First-principles data

When the ligand transfer F* + HCOOH → HCOO* + HF, which hands HCOO to a top Si atom (originally bonded to 3 O and 1 F) on α-cristobalite SiO2(101) with 4.9 F per nm² (1.63 nm² cell) is calculated with transition-state theory on RPBE//r2SCAN+rVV10 (remark: r2SCAN+rVV10 missed its lab check on barriers), the base-10 logarithm of the forward rate per unoccupied site in s⁻¹, from the gas at 1 Torr, 150 °C is -11.4, the base-10 logarithm of the forward rate per unoccupied site in s⁻¹, from the gas at 1 Torr, 250 °C is -9.1 and the base-10 logarithm of the forward rate per unoccupied site in s⁻¹, from the gas at 1 Torr, 350 °C is -7.5.
We ran transition-state theory on HSE06-D3(BJ)//r2SCAN+rVV10 with a ωB97M-V cluster correction on the reaction N-Si(SiCl3)(NH2)2* + NH3 → N-Si(NH2)3* + SiHCl3 (co-reactant's ligand exchange; following N-H* + Si2Cl6 → N-Si(SiCl3)Cl2* + HCl and then N-Si(SiCl3)Cl2* + NH3 → N-Si(SiCl3)Cl(NH2)* + HCl and then N-Si(SiCl3)Cl(NH2)* + NH3 → N-Si(SiCl3)(NH2)2* + HCl; the grafted Si is bonded to one NH of the surface; SiCl3 = trichlorosilyl) on β-Si3N4(0001) functionalized with 6.0 NH2 and 6.0 NH per square nanometer (A_cell = 1.50 nm²) (remark: r2SCAN+rVV10 missed its lab check on barriers) and found that its log10 of the gas-surface reaction rate per available site (s⁻¹) at a reactant partial pressure of 1 Torr and 100 °C is -3.3, its log10 of the gas-surface reaction rate per available site (s⁻¹) at a reactant partial pressure of 1 Torr and 200 °C is -2.3, its log10 of the gas-surface reaction rate per available site (s⁻¹) at a reactant partial pressure of 1 Torr and 300 °C is -1.7, its log10 of the gas-surface reaction rate per available site (s⁻¹) at a reactant partial pressure of 1 Torr and 400 °C is -1.2, its log10 k for the surface reaction of the adsorbed reactant (k in s⁻¹, 100 °C) is 1.9 and its log10 k for the surface reaction of the adsorbed reactant (k in s⁻¹, 200 °C) is 3.8.
We ran transition-state theory on HSE06-D3(BJ)//r2SCAN+rVV10 with a ωB97M-V cluster correction on the etch step (*Ge)GeF3 + H(g) → *Ge• + GeHF3(g) (H• breaking the last Ge-Ge back bond; once the site has reacted with 2 F2) on Ge(110):F with one F per top Ge (1.36 nm² slab cell) (remark: r2SCAN+rVV10 missed its lab check on barriers; a barrierless path may exist; its electronic state is in doubt; semilocal DFT tends to lower or remove radicals' barriers) and found that its base-10 logarithm of the forward rate per unoccupied site in s⁻¹, from the gas at 1 Torr, 25 °C is -7.5, its base-10 logarithm of the forward rate per unoccupied site in s⁻¹, from the gas at 1 Torr, 250 °C is -2.1 and its base-10 logarithm of the forward rate per unoccupied site in s⁻¹, from the gas at 1 Torr, 600 °C is 0.8.
We ran transition-state theory on r2SCAN+rVV10 on the etch step *Ga + *AsH2 + HBr(g) → *Ga-Br + AsH3(g) (HBr turning AsH2 into AsH3; once the site has reacted with 2 HBr) on clean GaAs(110) (A_cell = 1.35 nm²) (remark: not checked against measurements; the barrier may be largely the molecule's release from another site) and found that its log10 of the forward rate per vacant site (s⁻¹) from the gas at a reactant partial pressure of 1 Torr and 250 °C is 4.5, its log10 of the forward rate per vacant site (s⁻¹) from the gas at a reactant partial pressure of 1 Torr and 600 °C is 3.7, its log₁₀ of the surface reaction rate constant k (s⁻¹) from the adsorbed state at 25 °C is 5.1, its log₁₀ of the surface reaction rate constant k (s⁻¹) from the adsorbed state at 250 °C is 8.1 and its log₁₀ of the surface reaction rate constant k (s⁻¹) from the adsorbed state at 600 °C is 9.8.
When the etch step (*Si)3Si(OCH3) + H2O(g) → (*Si)2Si(OCH3)(OH) + *SiH (H2O breaking the Si-Si back bond) on H/Si(111) at a coverage of one H on every top-layer Si atom (A_cell = 1.15 nm²) is calculated with transition-state theory on r2SCAN+rVV10 (remark: this method missed its lab check on barriers), the log10 of the forward rate per vacant site (s⁻¹) from the gas at a reactant partial pressure of 1 Torr and 25 °C is -23.3, the log10 of the forward rate per vacant site (s⁻¹) from the gas at a reactant partial pressure of 1 Torr and 250 °C is -12.3, the log10 of the forward rate per vacant site (s⁻¹) from the gas at a reactant partial pressure of 1 Torr and 600 °C is -6.2, the log₁₀ of the surface reaction rate constant k (s⁻¹) from the adsorbed state at 25 °C is -18.3 and the log₁₀ of the surface reaction rate constant k (s⁻¹) from the adsorbed state at 250 °C is -5.7.